Compound & Case & Theory & Remark & Result \\
\hline
a free-standing (011) film of 8 cation layers cut from polar orthorhombic (Pca21) HfO2 & polar axis c, with 1 HF taken up on each face per 37 Å² cell & PBEsol on r2SCAN+rVV10 geometries & not checked against measurements & energy of the parent bulk crystal relative to the bulk monoclinic (P21/c) phase 60.0 meV per cation \\
unsupported (001) nanosheet comprising 6 cationic layers of orthorhombic Pca21-ZrO$_{2}$ & bulk polarization along c, both surfaces with 1 HF adsorbed apiece per 27 Å² cell, surface polarity assigned as cleaved & r2SCAN on r2SCAN+rVV10 geometries & not checked against measurements & energy of the parent bulk crystal relative to the bulk monoclinic (P21/c) phase 50.0 meV per cation \\
a free-standing (101) film of 4 cation layers cut from polar orthorhombic (Pca21) Hf0.5Zr0.5O2 & polar axis c, Hf and Zr in alternate planes, bare & LDA on r2SCAN+rVV10 geometries & not checked against measurements & energy of the parent bulk crystal relative to the bulk monoclinic (P21/c) phase 43.3 meV per cation; E$_{vac}$(P+ face) − E$_{vac}$(P− face) -0.87 eV \\